DFT results

DFT (PBEsol) gives the band of the torsion of OH bonded to Hf (mixed with the antisymmetric Zr-Cl stretch of Cl bonded to Zr; one mode per cell) at the reacting site after the step Hf-O-H* + ZrCl4 → Hf-O-ZrCl3* + HCl (earlier: HfCl4 binds at O-H and loses Cl as HCl, then H2O replaces the grafted group's Cl with OH, releasing HCl (three times)) on α-cristobalite SiO2(101) slab bearing 4.9 single silanols (≡Si-OH) per square nanometer of surface (A_cell = 1.6 nm²) (remark: not checked against measurements; the product may have lower forms; less sure, as it couples to atoms that were held) an infrared intensity (per cell, field normal to the surface) of 5.8 km/mol.